Computed values

When the reaction Si-H* + VCl4 → Si-VCl3* + HCl (ligand exchange on a hydrogen-ended surface) on Si(100)-(2×1) with H-Si-Si-H surface dimers (1.18 nm² simulation cell) is calculated with r2SCAN+rVV10, the r(V-Si), bond formed, in the product geometry is 2.45 Å.